{"compound": "h-BN", "system": "-1.6% axial strain in the [11-20] direction", "method": "rev-vdW-DF2", "remark": "doubtful: the cell may not be fully relaxed", "hole conductivity effective mass (directional harmonic mean) [mₑ]": 0.937}
{"compound": "CoPt2Si6", "space_group": "Immm", "method": "r²SCAN", "density of states N(E) averaged over approximately EF ± 0.2 eV [states/eV per atom]": 0.153}